Calculated properties

crystal; space group; system; theory; remark; result; experiment
S in place of N at the 180° domain wall on (10-10) in wurtzite AlN; -; the zigzag inversion boundary IDB*, charge +1, one defect per 93 Å² of wall; r2SCAN+rVV10; "not checked against measurements; uncorrected for its images' field, which can attract the wall"; abs(ΔE) between the two domains 0.000 eV; -
Si0.5Ge0.5(100)-2×1 capped with one H per dimer atom; -; etch step (*Ge)2(*GeH)SiH + Cl2(g) → (*Ge)2SiHCl + *GeHCl (Cl2 breaking the Si-Ge dimer bond), Si site, starting bonds (Å): H 1.49, Ge 2.38, Ge 2.39, Ge 2.44, cell 1.22 nm²; r2SCAN+rVV10; one random arrangement of the alloy; "new silicon–chlorine bond length in the product 2.06 Å; new germanium–chlorine bond length in the product 2.18 Å"; -
amorphous ternary oxide containing indium and gallium in a mole ratio of 1 to 5; -; "O atom (bonded to 1 In and 2 Ga; 2.53 Å from the defect) at an O vacancy holding two H (charge 0; as two H on metals; the missing O was bonded to 3 Ga; nearest metals Ga at 2.0 Å, Ga at 2.0 Å, Ga at 2.5 Å, Ga at 3.2 Å and Ga at 3.6 Å)"; DFT-r2SCAN; "not checked against measurements; a learned potential made the glass; with the core hole its sign may differ"; "initial-state O 1s core-level binding energy shift relative to the O average in the defect-free film -0.18 eV; O 1s binding energy shift in the initial-state approximation, relative to the same atom without the defect -0.16 eV"; -
low-cristobalite SiO2 (101) facet terminated by single silanols at 4.9/nm²; -; "C atom (in C2HO3Ru; bonded to O and Ru; one of 2 alike) of the adsorbed product of the step O-Ru(C5H5)(CO)2* + H2O → O-Ru(OH)(CO)2* + CpH (earlier: RuCpEt(CO)2 binds at O-H and loses Et as C2H6), coverage 0.61 × 10¹⁴ cm⁻²"; r2SCAN+rVV10; the product may have lower forms; "bond distance R(C–O) 1.14 Å; bond distance R(C–Ru) 1.83 Å; height h above the top non-H atom of the adsorbate-free slab 1.2 Å"; -
5-layer stack of MoS2 in AbA BcB CbC AcA CbC stacking; -; stacking written from the bottom layer up, anion sites capitalized; r2SCAN+rVV10; not checked against measurements; "vacuum-aligned VBM at Γ (upper-side vacuum) -5.537 eV; VBM weight on layer 1 from the bottom 6 %; VBM weight on layer 2 from the bottom 28 %; VBM weight on layer 3 from the bottom 39 %; VBM weight on layer 4 from the bottom 22 %; VBM weight on layer 5 from the bottom 5 %"; -
bixbyite In2O3; Ia-3; vacancy of In next to interstitial H, charge -1, spin 1/2, on the In site with 6 O at a mean 2.19 Å, about C1 symmetry, nucleus: In with 6 O at 2.09 to 2.21 Å, 2.18 Å from the atom with the most spin; DFT-HSE06; "this charge is never the stable one; the isotropic part lacks core polarization"; "smallest-magnitude principal value of the ¹¹⁵In hyperfine tensor -98.4 MHz; indium-115 hyperfine tensor eigenvalue with the second-largest absolute value -101 MHz; largest-magnitude principal value of the ¹¹⁵In hyperfine tensor -109 MHz"; -
BCC Ta asymmetric tilt GB (Σ3, GB planes (110)/(114), tilt axis [1-10]); -; -; DFT-r2SCAN; not checked against measurements; bulk cleavage energy on the grain boundary planes 5.47 J/m2; -
gaseous BF(OH); -; name: fluoro(hydroxo)boron; r2SCAN-D4//ωB97X-D3(BJ); not checked against measurements; "IP_vert 9.45 eV; adiabatic ionisation potential (AIP) 7.77 eV; vertical EA 0.25 eV; adiabatic electron affinity E_ea 0.54 eV; VDE of the anion 0.87 eV"; -
TiN; Fm-3m; (332) surface, unreconstructed, vicinal to N-ended (111), second lowest-energy edge termination in PBEsol at midway chemical potentials, whose least coordinated atom is N with 2 neighbours, with 0.33 more N atoms per period than the crystal and its terraces would have; LDA on rescaled PBEsol geometries; not checked against measurements; vacuum work function 7.4 eV; TiN (Fm-3m): work function = 3.74 eV
cleavage of the Si–O bond by aqueous HF2⁻ in the Si(OH)F2-OSiH3 cluster model of SiO2; -; associative attack at 1 molar etchant, with 4 more water molecules included explicitly; PBE0-D3(BJ)/SMD//B3LYP-D4; "this method missed its lab check; the change with temperature is unreliable"; log10(k_Eyring/s⁻¹) per bond at 80 °C with 1 mol/L etchant 6.9; -
amorphous InGaZnO4 of low density (5.24 g/cm³); -; "O atom (bonded to 2 Ga and 1 Zn; 2.85 Å from the defect) at an O vacancy holding two H (charge 0; as two H on metals; the missing O was bonded to 2 In and 2 Zn; nearest metals In at 1.9 Å, In at 2.2 Å, Zn at 2.3 Å, Zn at 2.3 Å and Ga at 3.4 Å)"; HSE06 on r2SCAN geometries; "such values missed their lab check; a learned potential made the glass"; ¹⁷O quadrupolar coupling constant C_Q 4.62 MHz; -
amorphous ternary oxide containing indium and zinc in a mole ratio of 1 to 1; -; "Zn atom (bonded to 4 O; 2.40 Å from the defect) at an O vacancy (charge 0; the missing O was bonded to 1 In and 3 Zn; nearest metals In at 1.5 Å, Zn at 1.7 Å, Zn at 2.4 Å, Zn at 2.4 Å and In at 3.4 Å)"; DFT-r2SCAN; "such values missed their lab check; a learned potential made the glass"; "⁶⁷Zn quadrupolar coupling constant C_Q -15.7 MHz; electric-field-gradient (EFG) asymmetry η 0.77"; -
NH3 + Si2H6 reaction yielding SiH3(NH2) + SiH4 in water; -; 1 M undissociated species in pure water, implicit solvent only; DLPNO-CCSD(T)/CBS//B3LYP-D4 plus ωB97M-V/SMD solvation; checked against only a few measurements; G(products) − G(reactants) at 25 °C -38.6 kJ mol⁻¹; -
reaction of adsorbed Si3H8 with adsorbed Cl to form adsorbed SiH3SiH2SiH2 and HCl on silicon-terminated RhSi(011) (MnP-type structure with b < a < c); -; -; optB88-vdW//rev-vdW-DF2; not checked against measurements; reaction energy for separately adsorbed reactants and products 0.21 eV; -
bare Mo(110) slab; -; "tetrakis(dimethylamido)hafnium adsorbed on a full inhibitor layer of butylphosphonic acid (bound by BuPO3H2 → PC4H10O3* + ½ H2; 5.9 per nm²), less one molecule per cell,, simulation cell cross-section 1.54 nm²"; optB88-vdW//r2SCAN+rVV10; "not checked against measurements; the reference layer relaxed to a lower form"; adsorption energy for molecular (undissociated) adsorption, negative if favourable -0.82 eV; -
MgZn2-type CsNa2; -; crystal structure from r2SCAN; HSE06 + Boltzmann transport with a constant relaxation time; the same calculation in r2SCAN missed its lab check on Hall coefficients for a constant mean free path; "weak-field ordinary Hall coefficient at 295 K with the magnetic field along the a axis -9.11 ×10⁻¹⁰ m³/C; low-field ordinary Hall coefficient R_H at 295 K for B ∥ c 0.966 ×10⁻¹⁰ m³/C; low-field ordinary Hall constant at 295 K, averaged over field directions (positive if hole-like) -5.75 ×10⁻¹⁰ m³/C"; -
transition state of the gas-phase protolysis Si(CH3)3(N(CH3)2) + HCl → SiCl(CH3)3 + HN(CH3)2; -; reaction path with 2S+1 = 1; ωB97X-D3(BJ); -; "absolute frequency of the imaginary mode 109 cm⁻¹; overall charge on the first reactant's atoms by Hirshfeld (stockholder) partitioning 0.18 e"; -
Al; Fm-3m; Si on Al's site at the coherent twin boundary on (111); r2SCAN (VASP); not checked against measurements; E_seg at the site nearest the fault plane, negative for binding -0.047 eV; -
SOF3⁺ → SOF2⁺ + F (gas phase); -; -; ωB97M-V//ωB97X-D3(BJ); not checked against measurements; 0 K dissociation energy 4.41 eV; -
bare Ru(0001) slab; -; "reaction [C4H7O]* + Hf(OtBu)4 → OtBu* + [C4H7O]Hf(OtBu)3* (Hf(OtBu)4 = tetrakis(tert-butoxo)hafnium) at a full inhibitor layer of butanal (bound by butanal → C4H7O* + ½ H2; 3.8 per nm²), simulation cell cross-section 1.57 nm²"; r2SCAN+rVV10; "not checked against measurements; from a constrained structure, not a true saddle"; "transition-state energy relative to the separated reactants 2.59 eV; surface reaction barrier starting from the adsorbed state 3.70 eV"; -
W; Im-3m; Cd on W's site at the top of the slip by 1/2[1-11] on (110); RPBE on r2SCAN geometries; "not checked against measurements; the reference site may not be converged"; E_seg at the site nearest the fault plane, negative for binding -0.862 eV; -
single Pb atom on freestanding monolayer h-BN with a tetravacancy (one B and its three nearest neighbours missing); -; -; rev-vdW-DF2 on r2SCAN+rVV10 geometries; "not checked against measurements; the path didn't fully converge; assumes that the spin changes freely"; trans-sheet penetration energy barrier measured from the as-landed position 3.07 eV; -
O vacancy near the interface of amorphous Al2O3 on cubic bixbyite In2O3(001); -; 7.3 Å into the bixbyite In2O3 from interface 1, at a site bonded to 4 In, Fermi level at the VBM of bixbyite In2O3, against O2 molecules; DFT-HSE06; "one site in one model; not converged with the cell's size; not checked against measurements"; formation energy for a defect charge of +2 -1.40 eV; -
NaCl-type ScAs; -; crystal structure from r2SCAN; DFT-r2SCAN; -; "areal ballistic conductance for transport normal to the (001) plane 0.140 ×10¹⁵ S/m²; areal ballistic conductance for transport normal to the (110) plane 0.143 ×10¹⁵ S/m²; areal ballistic conductance for transport normal to the (111) plane 0.145 ×10¹⁵ S/m²"; -
oxygen vacancy in TiN(001)/a-Al2O3/TiN(001) stack with 5.2 extra O atoms per nm²; -; 2.1 angstrom from the electrode's outer atomic plane at interface no. 2, bonding partners 1 Al and 1 Ti, 8.6×10¹³ per square centimetre; LAK; one site in one model; defect-induced gain in Bader electrons of the electrode 0.79; -
gaseous RuH(CO)3⁺; -; singlet, cation of: tricarbonylhydridoruthenium; ωB97X-D3(BJ); -; "Hirshfeld partial charge on ruthenium 0.53 e; Hirshfeld partial charge on hydrogen 0.00 e; algebraically smallest Hirshfeld charge of an individual carbon monoxide ligand 0.13 e; highest net charge on an individual carbonyl ligand from Hirshfeld population analysis 0.17 e"; -
amorphous In-Ga-Zn oxide (In:Ga:Zn = 3:1:1); -; Ga atom (bonded to 5 O at 1.88 to 1.99 Å), defect-free, quenched sample 2; DFT-r2SCAN; "such values missed their lab check; a learned potential made the glass"; "nuclear quadrupole coupling constant C_Q of ⁷¹Ga 17.4 MHz; electric-field-gradient (EFG) asymmetry η 0.55"; -
H-passivated Si(100)-2×1 with each dimer atom bonded to one H; -; GeCl4 adsorbed, in-plane cell area 1.18 nm², pressure of the gas 10 Pa; transition-state theory on optB88-vdW//r2SCAN+rVV10; not checked against measurements; common logarithm of the fraction of sites occupied by the intact molecule at equilibrium at 250 °C, disregarding reactions -8.3; -
monoclinic HfO2; No. 14; Co(i) migration, path: the lowest for long-range travel within one plane, charge 0; DFT-PBEsol; "a rival form or path lies close; the supercell may bias an open shell's anisotropy; not checked against measurements"; "lowest eigenvalue of the saddle-point elastic dipole tensor relative to the orientation-averaged ground state (positive for lattice expansion) 0.0 eV; intermediate principal value of the saddle-point elastic dipole tensor relative to the orientation-averaged ground state (positive = expansive) 14.1 eV; largest eigenvalue of ΔP_ij = P_ij(saddle) − ⟨P_ij(ground state)⟩ averaged over orientations (positive for lattice expansion) 17.6 eV"; -
amorphous Si3N4 with 4.3 NH2 and 4.3 NH per nm²; -; etch step (*N)3SiF + H2O(g) → (*N)2SiF(OH) + *NH (H2O breaking the Si-N back bond), at a site where one Si atom starts bonded to F at 1.59, N at 1.73, N at 1.76, N at 1.78 Å, 1.16 nm² cell; r2SCAN+rVV10; "one patch of a glass that a learned potential made; one site of one small amorphous model; the surface is metastable, as it has a lower form"; "silicon-oxygen distance in the transition-state geometry, for the bond that forms 1.85 Å; nitrogen-hydrogen distance in the transition-state geometry, for the bond that forms 1.47 Å; interatomic O-H distance in the activated complex (bond cleaved by the reaction) 1.08 Å; interatomic Si-N distance in the activated complex (bond cleaved by the reaction) 2.24 Å; lower bound on the imaginary frequency of the first-order saddle point 400 cm⁻¹"; -
amorphous In-Ga-Zn oxide (In:Ga:Zn = 4:2:3); -; "O atom (bonded to 2 In and 2 Zn; 2.87 Å from the defect) at an O vacancy (charge +2; the missing O was bonded to 2 In, 1 Ga and 1 Zn; nearest metals Ga at 2.0 Å, In at 2.1 Å, In at 2.5 Å, Zn at 2.6 Å and Zn at 3.2 Å)"; DFT-r2SCAN; "not checked against measurements; a learned potential made the glass; without the cell's charged background, about 0.2 eV higher per unit of positive charge; with the core hole its sign may differ"; "initial-state O 1s core-level binding energy shift relative to the O average in the defect-free film -0.49 eV; O 1s binding energy shift in the initial-state approximation, relative to the same atom without the defect 0.18 eV"; -
gas-phase dissociative electron attachment e⁻ + HfCl2(NMe2) → HfCl2 + NMe2⁻; -; -; ωB97M-V//ωB97X-D3(BJ); not checked against measurements; reaction threshold energy from thermochemistry at 0 K 3.47 eV; -